Crystal & Space group & Case & Method & Result \\
\hline
Rb2MgZnF6 & P4/mmm & - & r2SCAN shifted to the HSE06 gap & direct absorption onset at α = 1 μm⁻¹ 8.78 eV; computed E_onset − Eg 1.11 eV; direct absorption onset at α = 10 μm⁻¹ 9.17 eV; coefficient of direct absorption for 589 nm light 0.00 per μm; ideal solar cell efficiency for a 0.5 μm thick absorber with direct absorption only 0.0 % \\
LaYRu2Sn2 & Cm & - & r²SCAN & ε″ (interband, 0.5 eV) 45; ε″ (interband, 0.75 eV) 32; ε″ (interband, 1 eV) 32; ε″ (interband, 1.25 eV) 26; ε″ (interband, 1.5 eV) 27; ε″ (interband, 2 eV) 18 \\
Au8GeSb2 & C2/m & - & r²SCAN & ε″ (interband, 0.5 eV) 140; ε″ (interband, 0.75 eV) 99; ε″ (interband, 1 eV) 68; ε″ (interband, 1.25 eV) 49; ε″ (interband, 1.5 eV) 33; ε″ (interband, 2 eV) 20 \\
cesium cobalt chromium fluoride CsCoCrF6 & C2/m & - & r2SCAN+U shifted to the HSE06 gap & direct absorption onset at α = 1 μm⁻¹ 3.90 eV; computed E_onset − Eg 0.23 eV; direct absorption onset at α = 10 μm⁻¹ 7.17 eV; coefficient of direct absorption for 589 nm light 0.00 per μm; ideal solar cell efficiency for a 0.5 μm thick absorber with direct absorption only 0.2 % \\
Hf-Nb-Rh compound Hf4NbRh3 & Pmmm & - & r²SCAN & ε″ (interband, 3 eV) 12; ε″ (interband, 5 eV) 12 \\
barium scandium fluoride Ba7Sc7F34 & C2/m & - & r2SCAN shifted to the HSE06 gap & computed E_onset − Eg 0.01 eV; direct absorption onset at α = 10 μm⁻¹ 0.66 eV; coefficient of direct absorption for 589 nm light 0.21 per μm; ideal solar cell efficiency for a 0.5 μm thick absorber with direct absorption only 9.2 % \\
Pt-Cu-Sn compound Pt2CuSn & I4/mmm & - & r²SCAN & ωp 7.04 eV; √⟨v_F²⟩ 10.8 ×10⁵ m/s; figure of merit ρ0λ 11.2 ×10⁻¹⁶ Ω m²; plasma frequency along the direction where it is lowest 5.90 eV; ωp,max 8.89 eV; ρ0λ along the best axis 7.12 ×10⁻¹⁶ Ω m² \\
lanthanum nickel cobalt oxide La4NiCo3O12 & P-1 & - & HSE06 & maximum absolute site-projected moment within Co spheres 3.01 μB; maximum absolute site-projected moment within Ni spheres 1.62 μB; maximum absolute site-projected moment within O spheres 0.15 μB \\
La-Mg-Ag compound LaMg2Ag4 & I4/mmm & - & r²SCAN & CIELAB lightness L* 85; a* -3; CIELAB b* (+ yellow, − blue) 8; colour coordinate C* (CIELAB) 9 \\
RbK2CdH5 & I4/mcm & - & r²SCAN & shortest Cd–H bond length 1.83 Å; shortest K–H bond length 2.74 Å; shortest Rb–H bond length 2.96 Å \\
BaAlCl5 & C2/c & - & r2SCAN + SOC & VB spin splitting 0.00 meV; coefficient α of the SOC-induced valence-band spin splitting 0.00 eV Å; energy separation of the spin-split conduction bands 0.00 meV; conduction band spin splitting parameter αc 0.00 eV Å \\
LaBiO2S & P21/m & - & HSE06 & computed smallest valence-to-conduction band separation at the same k-point 3.69 eV; computed energy gap including spin-orbit interaction 3.03 eV; computed min. direct gap (incl. SOC) 3.31 eV \\
rubidium manganese tin chloride RbMnSn2Cl8 & P-1 & - & r2SCAN+U+rVV10 & effective DOS Nv (T = 300 K) 4.3e+19 per cm³; valence-band separation Ev1 − Ev2 within the VBM spin channel 0.28 eV; energy spacing ΔE between the α- and β-spin valence-band tops 0.01 eV \\
Fe-Ni compound Fe3Ni & I4/mmm & - & r²SCAN & resistivity × MFP, worst axis 9.39 ×10⁻¹⁶ Ω m²; transport spin polarization 75 % \\
ZrIr2Si2 & P4/nmm & - & r²SCAN & avg. Im ε_inter for λ from 800 to 2500 nm 24 \\
Ni-Ir-Pt compound Ni14IrPt & Amm2 & - & r²SCAN & orbital-resolved DOS at EF for Ni 3d (eV⁻¹ per Ni atom) 1.01; orbital-resolved DOS at EF for Ir 5d (eV⁻¹ per Ir atom) 0.85; orbital-resolved DOS at EF for Pt 5d (eV⁻¹ per Pt atom) 0.52 \\
barium neodymium niobium oxide Ba2NdNbO6 & Fm-3m & - & r²SCAN & shortest Nb–O bond length 1.99 Å; shortest Nd–O bond length 2.32 Å; shortest Ba–O bond length 3.06 Å \\
Zn-Al compound Zn5Al3 & R-3m & - & r²SCAN & width of the hyperbolic region 0.00 eV; avg. Im ε_inter for λ from 800 to 2500 nm 48 \\
CeGa3(BO3)4 & R32 & - & r2SCAN+U & net magnetization 0.05 Bohr magnetons per atom \\
Cs2PtBr4Cl2 & I4/mmm & - & r2SCAN+rVV10 & conduction-band density-of-states effective mass 1.0 mₑ; effective density of states in the conduction band at room temperature 2.7e+19 per cm³; ΔE to next CB 0.88 eV; effective mass (holes) 1.3 mₑ; valence-band density-of-states effective mass 2.7 mₑ; effective DOS Nv (T = 300 K) 1.1e+20 per cm³ \\
Sc4As3Se & Pm-3m & - & r²SCAN & bulk modulus B 93 GPa \\
rhenium boride Re7B3 & P63mc & - & r²SCAN & 5d orbital population per Re atom (occupied states) 5.9; mean energy of the filled rhenium 5d states measured from the Fermi level -3.89 eV; 2p orbital population per B atom (occupied states) 2.6; mean energy of the filled boron 2p states measured from the Fermi level -5.39 eV \\
calcium platinum tin antimonide CaPt2SnSb & P21/m & 121Sb Mössbauer spectrum & r²SCAN & Sb Mössbauer isomer shift with respect to InSb 1.62 mm/s; antimony nuclear quadrupole coupling e²Qq -1.29 mm/s; Vzz(Sb) 2.95 ×10²¹ V/m²; η of the EFG at Sb 0.31 \\
(H3O)Br·H2O & P21/c & - & r2SCAN+rVV10 & K/μ 2.38; longitudinal elastic wave velocity (vl) 3.40 km s⁻¹; shear wave velocity 1.76 km s⁻¹; Debye-averaged speed of sound 1.97 km s⁻¹; T_Debye 267 K; theoretical minimum κL 0.80 W m⁻¹ K⁻¹ \\
scandium iridium silicide Sc2Ir3Si5 & Ibam & - & r²SCAN & orbital-resolved DOS at EF for Sc 3d (eV⁻¹ per Sc atom) 0.53; orbital-resolved DOS at EF for Ir 5d (eV⁻¹ per Ir atom) 0.25; orbital-resolved DOS at EF for Si 3p (eV⁻¹ per Si atom) 0.22 \\
strontium magnesium cadmium chloride SrMgCdCl6 & P-31c & - & r2SCAN+rVV10 & conduction-band effective mass parallel to the ab plane 0.52 mₑ; electron effective mass me* along the c direction 0.61 mₑ \\
La3MgN & Pm-3m & - & r2SCAN+rVV10 & free-carrier plasma energy without interband screening 4.20 eV; position of the lowest plasmon resonance 10.94 eV; −ε1/ε2 at 633 nm 0.34; percentage of solar radiation absorbed by an opaque slab 43 %; visible light transmittance of a 10 nm film 30 %; avg. Im ε_inter for λ from 800 to 2500 nm 18 \\
K2MnCl2F2 & I4/mmm & - & r2SCAN+U & conduction-band density-of-states effective mass 0.48 mₑ; effective density of states in the conduction band at room temperature 8.4e+18 per cm³; separation between the lowest conduction band and the next one of the same spin 0.37 eV; effective mass (holes) 6.2 mₑ; valence-band density-of-states effective mass 5.4 mₑ; effective DOS Nv (T = 300 K) 3.2e+20 per cm³ \\
EuTaO4 & C2/c & - & r²SCAN & europium site moment 5.95 μB \\
C2H12GaN2O11P3 & Cc & - & r2SCAN + SOC & VB spin splitting 0.00 meV; energy separation of the spin-split conduction bands 0.00 meV \\
Cr-Rh-Pt compound CrRh9Pt2 & P4/mmm & - & r²SCAN & electronic DOS at the Fermi energy 1.20 per eV per atom \\
cesium rubidium osmium oxide CsRbOsO4 & I-4 & - & r2SCAN+rVV10 & cell volume per atom 25.9 Å³ per atom \\